Calculated properties

[r2SCAN meta-GGA] Ir3 Pt1 Rh12 (P4/mmm), recoil-free γ-ray resonance absorption by iridium-193: ⟨δ⟩ relative to Ir metal = 0.69 mm/s